DFT results

AuSr4N2I [R-3m, #166], neutral gold monovacancy (V_Au), supercell of 32 atoms; r²SCAN; mean outward shift of the defect site's first shell of neighbours 0.002 Å; largest shift of a host atom 0.029 Å
MgNiSi [Pnma], (010) surface, 11.9 Å film; GGA-PBEsol; density of states within about 0.2 eV of the Fermi level 0.419 states/eV per atom
ordered Rb2.5K1.5ThSe4 [P1, #1]; r2SCAN+SOC (remark: doubtful: it includes the strain energy of another functional's geometry); energy of mixing from K4ThSe4 and Rb4ThSe4 in the C2/m structure 2.327 meV/atom
TiSe2 [R-3m, #166], sheet, 2L; r2SCAN+D3(BJ) (remark: doubtful); work function 5.45 eV
scrutinyite (PbO2), (010) slab, thickness t = 14.8 Å; HSE06; calculated band gap 1.04 eV [experiment: bulk PbO2 (β, P42/mnm): optical gap = 1.7 eV]
AuCo2Te4 [I41/amd, #141], bromine atom occupying a tellurium lattice site (Br_Te), 1/16 substitution; optB88-vdW (remark: doubtful: it includes the strain energy of another functional's geometry); substitution energy -0.05 eV
Ru5Ti4Ge [P4/mmm, #123], (101) slab, thickness t = 6.0 Å; HSE06; work function 3.53 eV
sylvanite (AgAuTe4), neutral tellurium monovacancy (V_Te) (4-fold site), 24-atom simulation cell, with respect to the elemental phases; optB88-vdW (remark: doubtful: it includes the strain energy of another functional's geometry); formation energy 0.83 eV
ordered Ta2W0.5Mo0.5 [P4/mmm, #123]; LDA; density of states within about 0.2 eV of the Fermi level 0.961 states/eV per atom
Ti10NiSnSb4 [C2], neutral Ni-on-Ti antisite (15-fold site), 32-atom cell; HSEsol; density of states within about 0.4 eV of the Fermi level 0.614 states/eV per atom
In6Ag6Ca [C2/m, #12], neutral interstitial carbon atom (C_i), supercell of 26 atoms; r2SCAN-L; density of states within about 0.4 eV of the Fermi level 0.326 states/eV per atom
YFrO2 [P63/mmc, #194], (11-20) slab, thickness t = 8.9 Å; HISS; calculated smallest direct gap 2.937 eV
GaY2Te [Cmcm, #63], (001) slab, thickness t = 10.3 Å; GGA-PBEsol; density of states within about 0.2 eV of the Fermi level 0.710 states/eV per atom
La2Rh [R-3m], (11-20) surface, 6.4 Å film; r²SCAN; surface energy 0.92 J/m²
Ta8Ti [I4/mmm, #139], (110) slab, thickness t = 13.9 Å; vdW-DF; density of states within about 0.2 eV of the Fermi level 1.361 states/eV per atom
ZnHgCdS3 [P3m1, #156]; HSE06; calculated widest gap near the Fermi level 1.550 eV; calculated gap between filled and empty levels 1.550 eV
ordered AgAlS1.5Se0.5 [C2, #5]; rVV10; calculated widest gap near the Fermi level 1.629 eV; calculated gap between filled and empty levels 1.629 eV
orthorhombic CuGeO3, fluorine atom occupying an oxygen lattice site (F_O) (3-fold site), 1/18 substitution; r2SCAN+D3(BJ) (remark: not the ground state); lattice constant a 7.940 Å; lattice constant b 2.956 Å; lattice constant c 4.964 Å; mean distance from the doped site to its 3 nearest neighbours 2.123 Å; change in volume per atom -0.712 %
SnS [Amm2, #38]; r2SCAN+rVV10; density of states within about 0.4 eV of the Fermi level 0.049 states/eV per atom
Ir3PtAl4 [P4/mmm], (110) surface, 10.3 Å film; HISS; density of states within about 0.2 eV of the Fermi level 0.353 states/eV per atom
In3Ti4Hf2 [C2/m, #12]; MS1; density of states within about 0.4 eV of the Fermi level 0.909 states/eV per atom
Co3Al3Si [R-3m]; AM05; density of states within about 0.4 eV of the Fermi level 0.590 states/eV per atom; spin polarisation near the Fermi level -0.75 %; largest spin moment on one atom 0.244 μB
Sn3S3Se2Te [Cm, #8], sheet, 2L; rVV10; cleavage energy 0.39 J/m²
Cs2Rb2K4Pd3PtTe8 [P1]; HSE06; hole mass (harmonic mean over directions) 0.531 m_e; energy of mixing from CsRbK2Pt2Te4 and CsRbK2Pd2Te4 in the C2 structure 0.889 meV/atom